Calculated properties

Compound	Case	Theory	Remark	Result
bare diamond(100) with an (2×1) reconstruction of symmetric dimers	N atom (bonded to 2 C) of intact adsorbed pyridine, coverage 0.99 per nm²	PBEsol ΔSCF on r2SCAN+rVV10 geometries	not checked against measurements; less sure, as electrons probably drifted into a level that the hole pulls down	core-level N 1s binding-energy shift (relative to N bonded to 2 C in gaseous pyridine) -0.82 eV
aminated m-HfO2(001) (bridging NH2: 3.8 nm⁻², bridging OH: 3.8 nm⁻²)	band of the bend of NH bonded to three Hf (mixed with the twist of NH2 bonded to two Hf; bend of OH bonded to three Hf; the lower in wavenumber of 2 such; 2 modes per cell) at the reacting site after the step N-H* + HfCl4 → N-HfCl3* + HCl, 1.1 nm² cell	PBEsol	not checked against measurements; the product may have lower forms; rough, from few k-points	infrared intensity (per cell, summed over both in-plane directions) 490 km/mol
AlN(0001) covered with H	neutral As atom on N's site, H on three top atoms in four, 1.00 nm² cell	HSE06-D3(BJ)//r2SCAN+rVV10	includes a rearrangement of the surface; its k-points omit Γ, so the gap may be too wide	calculated gap of the thin slab with its surface states (with As in the sixth atomic layer) 4.73 eV; highest occupied level of the slab (with As in the sixth atomic layer, relative to vacuum) -8.64 eV; lowest unoccupied level of the slab (with As in the sixth atomic layer, relative to vacuum) -3.91 eV
dissociation of adsorbed RuH2(PF3)4 into adsorbed RuH2(PF3)3 and PF3 on Al-terminated RuAl(100) with 13.6 preadsorbed H atoms per nm²	1.61 nm² cell	optB88-vdW//rev-vdW-DF2	the same calculation in rev-vdW-DF2 missed its lab check on clean surfaces' barriers; any barrier to entering the layer is left out; only an estimate, as no saddle converged	energy of the transition state relative to the gas-phase reactant -1.22 eV
SrTiO3–SrZrO3 perovskite superlattice with (110) orientation	3 and 1 cation planes in turn, stress-free, space group P21, pseudocubic axes a ≤ b, single domain at 0 K and fixed strain	LDA	the same calculation in r2SCAN+rVV10 missed its lab check; the cell is polar, so this may be a frozen ferroelectric's response; omits the quantum motion that keeps real SrTiO3 non-polar	mean static permittivity 83.7; static permittivity normal to the layers 82.4; static permittivity along a 110; static permittivity along b 87.7; static permittivity along c 53.1
a-Al2O3 functionalized with OH at 7.2 groups/nm²	Cl atom (in Cl5Si2; bonded to Si; one of 5 alike) of the adsorbed product of the step O-H* + Si2Cl6 → O-Si(SiCl3)Cl2* + HCl (SiCl3 = trichlorosilyl), coverage 0.90 per nm²	PBEsol ΔSCF on r2SCAN+rVV10 geometries	not checked against measurements; one small patch, and a learned potential made the glass; the surface is metastable, as it has a lower form; the product may have lower forms	core-level Cl 2p3/2 binding-energy shift (relative to Cl bonded to Si in gaseous Si2Cl6) -1.24 eV
Si-terminated NbSi2(10-12) with one Si atom in the surface plane replaced by Sc	-	rev-vdW-DF2	-	height of Sc above the clean surface's top atoms 0.47 Å; displacement of Sc from the lattice site 0.61 Å; distance from Sc to the nearest Si 2.68 Å; distance from Sc to the nearest Nb 2.84 Å; Bader charge of Sc 1.02 e; largest displacement of a host atom 0.13 Å
reaction Ru(MeCp)2* → Ru(cyclo[C(CH2)CHCHCHCH])(MeCp)* + H* on Ru(0001) precovered with 7.5 NH per nm²	1.59 nm² cell	optB88-vdW//rev-vdW-DF2	the same calculation in rev-vdW-DF2 missed its lab check on clean surfaces' barriers; the layer has a lower arrangement that the search missed	activation barrier from the adsorbed reactant 1.28 eV
Ga_As substitutional defect near the HfO2/GaAs(110) interface	1.1 Å into the GaAs from interface 1, the upper (110) face of GaAs against HfO2, at a site bonded to 3 Ga + 1 Hf	r²SCAN	one site in one model; not converged with the cell's size; the same calculation in HSE06 missed its lab check	transition level above valence band of GaAs (0/-1) 0.69 eV; transition level above valence band of GaAs (-1/-2) 0.80 eV
gaseous Ti(NHMe)4	name: tetrakis(methylamido)titanium	G0W0@ωB97X-D3(BJ)//ωB97X-D3(BJ)	not checked against measurements	binding energy of occupied level 1 (counted from the highest, with levels of like energy grouped) 8.3 eV; binding energy of occupied level 2 (counted from the highest, with levels of like energy grouped) 8.6 eV; binding energy of occupied level 3 (counted from the highest, with levels of like energy grouped) 9.0 eV; binding energy of occupied level 4 (counted from the highest, with levels of like energy grouped) 11.4 eV; binding energy of occupied level 5 (counted from the highest, with levels of like energy grouped) 13.7 eV; binding energy of occupied level 6 (counted from the highest, with levels of like energy grouped) 14.0 eV
amorphous 1:3:6 indium-gallium-zinc oxide	O atom (bonded to 1 In, 1 Ga and 1 Zn; 2.39 Å from the defect) at interstitial H (charge +1; as a hydroxyl; nearest metals Zn at 2.2 Å, Zn at 2.4 Å, Ga at 2.4 Å, In at 2.7 Å and Zn at 2.8 Å)	LAK on r2SCAN geometries	such values missed their lab check; a learned potential made the glass	quadrupole coupling C_Q of ¹⁷O 4.52 MHz
single Mn atom adsorbed on clean InP(110)	unreacted with the surface	HSE06+D3(BJ)//r2SCAN+rVV10	the same calculation in r2SCAN+rVV10 missed its lab check; the intact adatom is only metastable	binding energy against the free atom (positive if bound) 2.21 eV
H2* on Al/Sc-terminated Al3Sc(111) precovered with 8.6 CH3/nm²	1.16 nm² cell	RPBE//rev-vdW-DF2	the same calculation in rev-vdW-DF2 missed its lab check on clean surfaces	adsorption energy (negative if bound) 0.02 eV
H-terminated Si0.5Ge0.5(100)-(2×1) with one H per dimer atom	etch step (*Si)Si(OH)3 + H2O(g) → *SiH + Si(OH)4(g) (H2O breaking the last Si-Si back bond; once the site has reacted with 2 H2O), at the Si that starts bonded to O at 1.63, O at 1.64, O at 1.64 and Si at 2.35 Å, whose 2.35 Å bond breaks, 1.22 nm² cell	r2SCAN+rVV10	may include the relief of strain in an etched pit; one random arrangement of the alloy	length of the new Si-H bond in the product 1.48 Å
the reaction Si2H6* → SiH3SiH2* + H* on Ir(111) precovered with 2.5 Me-amd per nm²	1.61 nm² cell, Me-amd: N,N'-dimethylacetamidinate	RPBE//rev-vdW-DF2	a bond is so stretched that an adsorbate may be little more than its pieces; the saddle is mainly another motion than the bond's breaking; further bonds break past the saddle	reverse activation barrier from the separately adsorbed products 2.22 eV
amorphous In-Zn-O with In:Zn = 1:5	In atom (bonded to 6 O at 2.13 to 2.33 Å), defect-free, quenched sample 6	HSE06 on r2SCAN geometries	such values missed their lab check, which had only other elements; a learned potential made the glass	quadrupole coupling C_Q of ¹¹⁵In -173 MHz